Computed values

- antipolar orthorhombic (Pbca) HfO2 with La on 9.38% of the cation sites and V on 9.38% of the cation sites, stress-free, one quasi-random Hf26La3V3O64 cell: r²SCAN+rVV10 effective coordination number (ECN) of La 6.9, average bond length of La 2.382 Å, effective coordination number (ECN) of Hf 6.7, average bond length of Hf 2.134 Å, effective coordination number (ECN) of V 4.4, average bond length of V 1.840 Å
- β-ZrF4(100) with one added ZrF4 unit, ligand transfer F* + AlCl(CH3)2 → Cl* + AlF(CH3)2, which hands Cl to the added Zr atom (originally bonded to 6 F; already with 1 Cl in place of as many F), 1.54 nm² cell: rev-vdW-DF2//r²SCAN+rVV10 (remark: r2SCAN+rVV10 missed its lab check on barriers; a lower path may exist) activation energy Ea, referenced to the adsorbed state 0.85 eV, ETS relative to the separated reactants -0.52 eV, barrier for the reverse step, starting from the adsorbed products 0.66 eV